Na₂Cu₅Si₄O₁₄ (P-1, triclinic)
functional: Boltzmann equation in r²SCAN+U
remark: without scattering by spins
ratio of the best direction's lattice thermal conductivity to the worst's at 300 K by the Boltzmann equation in r2SCAN+U: 3.89
lattice thermal conductivity in its worst direction at 300 K by the Boltzmann equation in r2SCAN+U: 1.87 W/(m K)
mean lattice thermal conductivity at 300 K by the Boltzmann equation in r2SCAN+U: 5.27 W/(m K)
mean lattice thermal conductivity in r2SCAN+U at 300 K in grains of 50 nm: 3.0 W/(m K)

Mg₃Mn₂O₇ (Cmc2₁, orthorhombic)
functional: Boltzmann equation in r²SCAN+U
remark: without scattering by spins
ratio of the best direction's lattice thermal conductivity to the worst's at 300 K by the Boltzmann equation in r2SCAN+U: 1.17
lattice thermal conductivity in its worst direction at 300 K by the Boltzmann equation in r2SCAN+U: 5.97 W/(m K)
mean lattice thermal conductivity in r2SCAN+U at 300 K: 6.34 W/(m K)

NiWO4 (P2/c)
functional: Boltzmann equation in r²SCAN+U
remark: without scattering by spins
ratio of the best direction's lattice thermal conductivity to the worst's at 300 K by the Boltzmann equation in r2SCAN+U: 1.80
lattice thermal conductivity in its worst direction at 300 K by the Boltzmann equation in r2SCAN+U: 6.89 W/(m K)
mean lattice thermal conductivity at 300 K by the Boltzmann equation in r2SCAN+U: 9.23 W/(m K)
mean lattice thermal conductivity in r2SCAN+U at 300 K in grains of 20 nm: 3.78 W/(m K)

MnSeO₃ (Pnma, orthorhombic)
functional: Boltzmann equation in r²SCAN+U
remark: without scattering by spins
ratio of the best direction's lattice thermal conductivity to the worst's at 300 K by the Boltzmann equation in r2SCAN+U: 1.06
lattice thermal conductivity in its worst direction at 300 K by the Boltzmann equation in r2SCAN+U: 3.46 W/(m K)
mean lattice thermal conductivity in r2SCAN+U at 300 K: 3.57 W/(m K)

LiV4O10 (P1)
functional: Boltzmann equation in r²SCAN+U
remark: without scattering by spins
ratio of the best direction's lattice thermal conductivity to the worst's at 300 K by the Boltzmann equation in r2SCAN+U: 3.20
lattice thermal conductivity in its worst direction at 300 K by the Boltzmann equation in r2SCAN+U: 0.71 W/(m K)
mean lattice thermal conductivity at 300 K by the Boltzmann equation in r2SCAN+U: 1.58 W/(m K)
mean lattice thermal conductivity in r2SCAN+U at 300 K in grains of 50 nm: 1.3 W/(m K)

Mn₂FeCr₃O₈ (R-3m, rhombohedral)
functional: Boltzmann equation in r²SCAN+U
remark: without scattering by spins
ratio of the best direction's lattice thermal conductivity to the worst's at 300 K by the Boltzmann equation in r2SCAN+U: 1.00
lattice thermal conductivity in its worst direction at 300 K by the Boltzmann equation in r2SCAN+U: 26.15 W/(m K)
mean lattice thermal conductivity in r2SCAN+U at 300 K: 26.16 W/(m K)

NiSO₄ (Cmcm, orthorhombic)
functional: Boltzmann equation in r²SCAN+U
remark: without scattering by spins
ratio of the best direction's lattice thermal conductivity to the worst's at 300 K by the Boltzmann equation in r2SCAN+U: 1.40
lattice thermal conductivity in its worst direction at 300 K by the Boltzmann equation in r2SCAN+U: 9.43 W/(m K)
mean lattice thermal conductivity at 300 K by the Boltzmann equation in r2SCAN+U: 10.71 W/(m K)

CaNi(CO₃)₂ (R-3, rhombohedral)
functional: Boltzmann equation in r²SCAN+U
remark: without scattering by spins
ratio of the best direction's lattice thermal conductivity to the worst's at 300 K by the Boltzmann equation in r2SCAN+U: 1.22
lattice thermal conductivity in its worst direction at 300 K by the Boltzmann equation in r2SCAN+U: 6.05 W/(m K)
mean lattice thermal conductivity at 300 K by the Boltzmann equation in r2SCAN+U: 6.91 W/(m K)
mean lattice thermal conductivity in r2SCAN+U at 300 K in grains of 20 nm: 3.39 W/(m K)